the rubidium thallium telluride Rb₂Tl₂Te₃ (C2/m, monoclinic) was studied in r²SCAN+rVV10, where its mean Bader basin volume (Rb) equals 30.6 Å³, its mean Bader basin volume (Tl) equals 33.3 Å³ and its mean Bader basin volume (Te) equals 51.3 Å³.

CsSn5Cl11 (C2/m) was studied in r²SCAN+rVV10, where its mean Bader basin volume (Cs) equals 39.3 Å³, its mean Bader basin volume (Sn) equals 22.9 Å³ and its mean Bader basin volume (Cl) equals 30.9 Å³.